DFT results

crystal	space group	system	functional	remark	formation energy [eV/atom]
silver metagermanate	#44	-	GGA-PBEsol	-	-0.8
Mn-Co-Pb compound Mn2CoPb	#216	-	rSCAN	-	0.2
C5H13Cl3N2Zn	#4	-	SevenNet-0+D3(BJ) (machine-learned potential)	-	-0.5
francium potassium niobium oxide (FrK2NbO4)	#121	-	SCAN	doubtful: it includes the strain energy of another functional's geometry	-2.3
strontium lanthanum tin oxide (SrLa2SnO6)	#146	-	GGA-PBEsol	-	-2.9
Cs3MoO3Cl3	R3	-	GGA-PBEsol	-	-2.0
nickel bismuth oxide (NiBi2O6)	#136	moments aligned ferromagnetically	r²SCAN	-	-1.0
BeCd2SeTe2	#44	-	r²SCAN	-	-0.6
aluminum bismuth selenide (AlBi2Se4)	#166	-	vdW-DF3-opt1	-	-0.4
Y-Zr compound YZr8	#191	-	LDA	doubtful: it includes the strain energy of another functional's geometry	0.0
Mn-Fe-Zn compound Mn2Fe5Zn	#139	-	GGA-PBEsol	doubtful	0.0
ScSeF	#12	-	SevenNet-0+D3(BJ) (machine-learned potential)	-	-2.6
La-Au compound LaAu5	#191	-	r²SCAN	-	-0.5
barium silver nickel antimonide (Ba2AgNiSb2)	#187	-	GGA-PBEsol	-	-0.7
ordered Ga0.5In0.5As	#26	-	WC	doubtful: it includes the strain energy of another functional's geometry	-0.2
ordered In0.6Al0.4P0.2Sb0.8	#8	-	r²SCAN	-	-0.3
magnesium boron nitride	#123	-	LDA	doubtful: it includes the strain energy of another functional's geometry	-1.1
AgAlSe2O8	#12	-	GGA-PBEsol	-	-1.1
Ga3Al5N7As	#156	-	PET-MAD-S 1.6 (machine-learned potential)	-	-1.0
Ag2HgZrS2Te2	#5	-	PET-MAD-S 1.6 (machine-learned potential)	-	-0.5
ordered BaS0.25Se0.75	#166	-	MS-PBEl	-	-2.2
Ag4SnBi	F-43m	-	LDA	-	0.1
Y-Ni-In compound YNiIn	#12	-	GGA-PBEsol	-	-0.5
niobium molybdenum boride (NbMoB)	#63	-	r²SCAN	-	-0.6